| Formula | Case | Theory | Remark | Result |
|---|---|---|---|---|
| bare W(110) | reaction [C6H5N]H* + Hf(MeCp)2Me(OMe) → [C6H5N]Hf(MeCp)2(OMe)* + CH4 (Hf(MeCp)2Me(OMe) = methoxo(methyl)bis(methylcyclopentadienyl)hafnium) at a full inhibitor layer of aniline (bound by aniline → C6H6N* + ½ H2; 2.0 per nm²), 1.48 nm² cell, gas at 10 Pa | transition-state theory on rev-vdW-DF2//r2SCAN+rVV10 | not checked against measurements; a spectator ligand has slipped on or left its metal; with estimated vibrations | base-10 logarithm of the unimolecular rate constant from the adsorbed state in s⁻¹ at 250 °C -0.2 |
| pristine Ru(0001) | reaction Ru(chd)(CO)3 → Ru(chd)(CO)2* + CO* (Ru(chd)(CO)3 = tricarbonyl(1,3-cyclohexadiene)ruthenium) at a full inhibitor layer of butanal (bound by butanal → C4H7O* + ½ H2; 3.8 per nm²), less one molecule per cell,, at a gas pressure of 10 Pa, in a 1.57 nm² simulation cell | transition-state theory on optB88-vdW//r2SCAN+rVV10 | not checked against measurements; from a constrained structure, not a true saddle; the inhibitors move aside, over an unknown barrier; the rate leaves out the wait in a deeper state, so may be far too fast; the top may be a constrained point on the way into the layer; with estimated vibrations | base-10 logarithm of the unimolecular rate constant from the adsorbed state in s⁻¹ at 250 °C 5.1 |
| amorphous SiO2 with 4.1 OH per nm² | reaction O-[C5H15N2Si]* + MoCl5 → O-MoCl4* + [C5H15N2Si]Cl at a full inhibitor layer of tris(dimethylamino)(methyl)silane (bound by SiMe(NMe2)3 + H* → SiC5H15N2* + C2H7N; 1.4 per nm²), 1.45 nm² cell, gas at 10 Pa | transition-state theory on optB88-vdW//r2SCAN+rVV10 | not checked against measurements; one patch of a glass that a learned potential made; the adsorbed precursor is ionized, so this holds only at about one per cell; the slab has a lower form; with estimated vibrations | base-10 logarithm of the unimolecular rate constant from the adsorbed state in s⁻¹ at 400 °C -2.7 |
| amorphous Si3N4 surface with 4.3 NH2 nm⁻² and 4.3 NH nm⁻² | reaction N-H* + Ru(PhEt)(Et-chd) → N-Ru(Et-chd)(PhEt·H)* (Ru(PhEt)(Et-chd) = (1-ethyl-1,4-cyclohexadiene)(ethylbenzene)ruthenium) at a full inhibitor layer of acetic acid (bound by AcOH + NH2* → C2H3O2* + NH3; 4.3 per nm²), less one molecule per cell,, at a gas pressure of 10 Pa, in a 1.16 nm² simulation cell | transition-state theory on optB88-vdW//r2SCAN+rVV10 | not checked against measurements; a spectator ligand has slipped on or left its metal; an unconfirmed saddle; crowded by its periodic images; its edge-sharing tetrahedra may be unusually reactive; one patch of a glass that a learned potential made; the slab has a lower form; with estimated vibrations | base-10 logarithm of the unimolecular rate constant from the adsorbed state in s⁻¹ at 250 °C -11.5 |